Computed values

## tetragonal MnIrCoAl (space group P4/nmm), +1.6% uniaxial strain along [001]
rVV10 results
N(E) within ~0.2 eV of E_F: 0.685 states/eV per atom
spin polarisation in the vicinity of the Fermi level: 82.59 %
highest spin magnetic moment among all atomic sites: 3.048 Bohr magnetons
magnetocrystalline anisotropy K per atom (K > 0 for an easy axis): 0.258 meV/atom
uniaxial magnetocrystalline anisotropy constant K_u (positive for easy axis): 3.143 MJ/m³
atomic orbital magnetic moment (most magnetic element): 0.064 Bohr magnetons

## Sc6SeTe8 (space group P3m1), -1% biaxial strain in the (0001) plane
r2SCAN+rVV10 results
calculated bandgap: 0.58 eV

## cubic CaMoF6 (space group Fm-3m)
PBEsol results
total magnetic moment per atom: 0.25 μ_B/atom

## tetragonal Mo4Ag (space group I4/m)
r2SCAN+SOC results
N(E) within ~0.2 eV of E_F: 0.898 states/eV per atom

## tetragonal Sn2GePb (space group I-42d)
PBEsol+D3(BJ) results
remark: doubtful: it includes the strain energy of another functional's geometry
E_f: 0.15 eV/atom

## orthorhombic CO2 (carbon dioxide) (space group Pbcn)
HSE06+D3 results
calculated lowest direct band-gap energy E_dir: 8.349 eV
harmonic mean of the directional hole effective masses: 3.467 m_e

## tetragonal Y2Zn2Pb (space group P4/mbm)
PET-OMAD-S (machine-learned potential) results
E_f: -0.47 eV/atom

## cubic PuCo2 (space group Fd-3m)
MACE-MPA-0 (machine-learned potential) results
modulus of rigidity (Hill average): 32.43 GPa
Hill-averaged Young's modulus: 90.70 GPa
elastic stiffness constant C11: 177.2 GPa
elastic stiffness constant C12: 134.5 GPa
elastic stiffness constant C44: 42.90 GPa
ν_VRH: 0.398

## orthorhombic UPt (space group Cmcm), +2.4% biaxial strain in the (001) plane
PBEsol+SOC results
remark: doubtful
N(E) within ~0.2 eV of E_F: 2.397 states/eV per atom
maximum absolute m_orb over all atomic sites: 0.539 Bohr magnetons

## tetragonal Cu2NiSn (space group P4/mmm)
AM05 results
remark: without LO-TO splitting
highest-frequency Γ mode without LO–TO splitting: 229 1/cm

## Nb2SnC MAX phase (space group P63/mmc)
PET-OMat-S (machine-learned potential) results
E_f: -0.46 eV/atom

## rhombohedral Fe4CoAl2 (space group R-3m)
MACE-MPA-0 (machine-learned potential) results
atomic volume: 11.9 A^3/atom